{"compound": "zinc carbodiimide (ZnCN2)", "space_group": "R-3m, no. 166", "method": "HSE06+BSE", "binding energy of the first direct exciton [eV]": 0.376, "refractive index at 589 nm including excitonic effects": 2.203}